DFT results

formula  system  theory  remark  result
the gas-phase dissociative ionization e⁻ + BHFCl → BHCl + F⁺ + 2 e⁻  -  ωB97M-V//ωB97X-D3(BJ)  not checked against measurements  thermochemical threshold energy at 0 K 24.70 eV
wurtzite gallium nitride  Hᵢ, charge -1, no free-carrier scattering, averaged over directions  HSE06 (partly with r2SCAN force constants) + T-matrix and Boltzmann transport  the same calculation in r2SCAN missed its lab check on dopants that give free carriers; the defect's scattering is probably a little low  lattice thermal conductivity at 300 K (1e17 defects/cm³) 238 W/(m K); lattice thermal conductivity at 300 K (1e18 defects/cm³) 237 W/(m K); lattice thermal conductivity at 300 K (1e19 defects/cm³) 224 W/(m K); lattice thermal conductivity at 300 K (1e20 defects/cm³) 158 W/(m K); lattice thermal conductivity at 300 K (1e21 defects/cm³) 66.8 W/(m K)